DFT results

Au6Zn7 [R-3m] / r2SCAN / Au 5d contribution to N(E_F) in states per eV per Au atom 0.055 / Zn 3d contribution to N(E_F) in states per eV per Zn atom 0.005